DFT results

We ran r2SCAN on Si₅C [P3m1, #156] ((0001)-plane biaxial strain: +1.6%, cell clamped out of plane) and found that its average distance from each atom to its closest neighbor is 2.148 Å, its d_min(Si–first shell) is 1.919 Å and its d_max from Si to its first coordination shell is 2.353 Å.
We ran PBEsol on B₃N₂P [Imm2, #44] ((100)-plane biaxial strain: +3.6%, cell clamped out of plane) and found that its average distance from each atom to its closest neighbor is 1.692 Å, its d_min(P–first shell) is 1.876 Å and its d_max from P to its first coordination shell is 1.979 Å.
We ran r2SCAN on Cu₅Ca [F4̄3m, #216] (constrained to the LaCu₅ lattice) and found that its average distance from each atom to its closest neighbor is 2.653 Å and its average distance from the Ca site to its 16 nearest neighbors is 2.996 Å.
We ran r2SCAN on Ni5SiAs [P4/mmm] (+1% uniaxial strain along [001], other dimensions held) and found that its average distance from each atom to its closest neighbor is 2.380 Å, its d_min(Ni–first shell) is 2.356 Å and its d_max from Ni to its first coordination shell is 2.533 Å.
When HgCd₂Mg₂SeTe₄ [Cm, #8] ((010)-plane biaxial strain: -3%, cell clamped out of plane) is calculated with HSE06, the average distance from each atom to its closest neighbor is 2.675 Å, the d_min(Mg–first shell) is 2.520 Å and the d_max from Mg to its first coordination shell is 2.742 Å.
We ran r2SCAN on SrPdP [I41md] (-1.5% uniaxial strain along [100], other dimensions held) and found that its average distance from each atom to its closest neighbor is 2.666 Å, its d_min(Sr–first shell) is 3.173 Å and its d_max from Sr to its first coordination shell is 3.221 Å.
We ran r2SCAN on ZnBa₂Te₂F₂ [P4̄m2, #115] (under +2.25% shear between [001] and [100]) and found that its average distance from each atom to its closest neighbor is 2.665 Å, its d_min(Te–first shell) is 2.687 Å and its d_max from Te to its first coordination shell is 2.710 Å.
We ran r2SCAN on CoPdO₂ delafossite (uniaxial [11̄00] strain of +1.5%, laterally clamped) and found that its average distance from each atom to its closest neighbor is 1.925 Å, its d_min(Pd–first shell) is 2.004 Å and its d_max from Pd to its first coordination shell is 2.004 Å.
We ran r2SCAN on Ni₃Zr₈Ge [P422, #89] (constrained to the Zr₈Si₃Ge lattice) and found that its average distance from each atom to its closest neighbor is 2.740 Å and its average distance from the Ni site to its 10 nearest neighbors is 2.780 Å.
We ran r2SCAN on Al₅P₂As₂Sb [I4̄m2, #119] (constrained to the Ga₅P₂As₂Sb lattice) and found that its average distance from each atom to its closest neighbor is 2.438 Å and its average distance from the Al site to its 4 nearest neighbors is 2.459 Å.
When SrLaAg2Sb2 [P-3m1] (on the lattice of SrLaPd2Sb2) is calculated with r2SCAN, the average distance from each atom to its closest neighbor is 2.886 Å and the average distance from the Ag site to its 3 nearest neighbors is 2.654 Å.
When alpha-Ti (under +3% shear between [112̄0] and [11̄00]) is calculated with r2SCAN, the average distance from each atom to its closest neighbor is 2.858 Å, the d_min(Ti–first shell) is 2.858 Å and the d_max from Ti to its first coordination shell is 2.974 Å.
We ran r2SCAN on Zn₂K₃RbAs₂H₂ [Pm, #6] (uniaxial [001] strain of -3.6%, laterally clamped) and found that its average distance from each atom to its closest neighbor is 2.320 Å, its d_min(As–first shell) is 2.408 Å and its d_max from As to its first coordination shell is 2.409 Å.
When Ni₂Ti [Cmcm, #63] (uniaxial [010] strain of +2%, laterally clamped) is calculated with r2SCAN, the average distance from each atom to its closest neighbor is 2.462 Å, the d_min(Ni–first shell) is 2.462 Å and the d_max from Ni to its first coordination shell is 2.813 Å.
When Zn₃Cd₃S₂Se₄ [P3m1, #156] (uniaxial [11̄00] strain of +1.6%, laterally clamped) is calculated with HSE06, the average distance from each atom to its closest neighbor is 2.491 Å, the d_min(Cd–first shell) is 2.544 Å and the d_max from Cd to its first coordination shell is 2.668 Å.
When P [P2/m, #10] (uniaxial [010] strain of +1%, laterally clamped) is calculated with r2SCAN+D3(BJ), the average distance from each atom to its closest neighbor is 2.217 Å, the d_min(P–first shell) is 2.217 Å and the d_max from P to its first coordination shell is 2.247 Å.
When As₂S₂Se [R3̄m, #166] (constrained to the Sb₂S₂Se lattice) is calculated with HSE06+D3, the average distance from each atom to its closest neighbor is 2.614 Å and the average distance from the As site to its 6 nearest neighbors is 2.699 Å.
When cubic GaAs (under +2.25% shear between [001] and [110]) is calculated with HSE06, the average distance from each atom to its closest neighbor is 2.449 Å, the d_min(As–first shell) is 2.449 Å and the d_max from As to its first coordination shell is 2.473 Å.
When Ba₂SiS₄ [Ama2, #40] (constrained to the Sr₂SiS₄ lattice) is calculated with HSE06, the average distance from each atom to its closest neighbor is 2.338 Å and the average distance from the Ba site to its first coordination shell is 3.083 Å.
We ran r2SCAN on Cd₄N₂BrI [R3̄m, #166] (constrained to the Ca₄N₂BrI lattice) and found that its average distance from each atom to its closest neighbor is 2.640 Å and its average distance from the Cd site to its 3 nearest neighbors is 2.438 Å.
When AgCu₂W [P4/mmm, #123] (constrained to the WPd₂Ag lattice) is calculated with r2SCAN, the average distance from each atom to its closest neighbor is 2.747 Å and the average distance from the Cu site to its 12 nearest neighbors is 2.801 Å.
When SnS₂ [R3̄m, #166] (uniaxial [11̄00] strain of +4.5%, laterally clamped) is calculated with r2SCAN+D3(BJ), the average distance from each atom to its closest neighbor is 2.572 Å, the d_min(S–first shell) is 2.572 Å and the d_max from S to its first coordination shell is 2.639 Å.
We ran r2SCAN on Ag₄ScY [C2/m, #12] ((010)-plane biaxial strain: +1.5%, cell clamped out of plane) and found that its average distance from each atom to its closest neighbor is 2.949 Å, its d_min(Y–first shell) is 3.059 Å and its d_max from Y to its first coordination shell is 3.076 Å.
When Sr2F2ClBr [P4mm] (on the lattice of Ba2F2ClBr) is calculated with r2SCAN (remark: doubtful: two programs disagree under PBEsol), the average distance from each atom to its closest neighbor is 2.807 Å and the average distance from the Sr site to its 4 nearest neighbors is 2.576 Å.